At the DFT-HSE06 level, threefold oxygen vacancy next to both dopants in (Ti, Al) co-doped HfO$_2$ at Δμ(O) = −0.4 eV shows a first-electron trap depth of 2.32 eV, a correlation energy U of the defect center of 1.31 eV and a binding energy (BE) of 1.78 eV.